DFT results

According to rev-vdW-DF2, the band of the antisymmetric deformation of SiH3 bonded to Si (mixed with the antisymmetric deformation of SiH3 bonded to Ge; 2 modes per cell) at the reacting site after the step Si2H6(g) → SiH3* + SiH3* (at two bonded surface atoms (bare Si and bare Ge)) on otherwise H-covered Si(110) (1.3 nm² cell) (remark: the product may have lower forms) has a harmonic wavenumber (intensity-weighted mean) of 896 cm-1.
According to rev-vdW-DF2, the band of the O-H stretch of OH bonded to Zr (the 3rd highest in wavenumber of 3 such; one mode per cell) at the reacting site before the step Zr-O-H* + Hf(NMe2)4 → Zr-O-Hf(NMe2)3* + HNMe2 (earlier: ZrCl4 binds at O-H and loses Cl as HCl, then H2O replaces the grafted group's Cl with OH, releasing HCl (three times)) on α-cristobalite SiO<sub>2</sub>(101) slab bearing 4.9 single silanols (≡Si-OH) per square nanometer of surface (1.6 nm² cell) (remark: such values missed their lab check in r2SCAN+rVV10) has a harmonic wavenumber of 3678 cm-1.
According to r2SCAN+rVV10, the band of the Si-H stretch of SiH2 bonded to two O (2 modes per cell) at the reacting site after the step O-SiH2(NHtBu)* + H2O → O-SiH2(OH)* + tBuNH2 (earlier: SiH2(NHtBu)2 binds at O-H and loses NHtBu as tBuNH2) on a-InGaZnO<sub>4</sub> with 6.9 surface OH sites per nm² (1.2 nm² cell) (remark: such values missed their lab check in r2SCAN+rVV10; one small patch, and a learned potential made the glass; the product may have lower forms) has a harmonic wavenumber (intensity-weighted mean) of 2222 cm-1, an anharmonic wavenumber (Morse estimate) of 2146 cm-1 and a harmonic wavenumber with D in place of H of 1598 cm-1.
At the PBEsol at r2SCAN's lattice level, Al on Si's site next to a vacancy of N in beta-Si3N4 in P63/m (charge -1, Cs symmetry, local vibrational mode: the highest of 2, mostly of atoms other than the defect's Al, in a phonon gap) (remark: its lab check passed, but had no case like this) shows a harmonic wavenumber of 821 cm-1.
At the r2SCAN+rVV10 level, a gain peak (mostly the symmetric C-H stretch of CH3 bonded to N) in the infrared difference spectrum (after less before, reacting groups only, field normal to the surface, 20 cm-1 line width) of the step Ge-H* + Hf(NMe2)4 → Ge-Hf(NMe2)3* + HNMe2 on fully H-covered Ge(111) surface (one terminal H per first-layer Ge) (1.2 nm² cell) (remark: the product may have lower forms) shows a harmonic wavenumber of 2953 cm-1.
According to PBEsol, the band of the bend of OH bonded to two Hf (the highest in wavenumber of 3 such; one mode per cell) at the reacting site after the step O-H* + HfBr4 → O-HfBr3* + HBr on hydroxylated monoclinic HfO<sub>2</sub>(-111) slab carrying 2.3 bridging and 2.3 terminal OH groups per square nanometer (1.3 nm² cell) (remark: such values missed their lab check in r2SCAN+rVV10; the product may have lower forms) has a harmonic wavenumber of 1155 cm-1.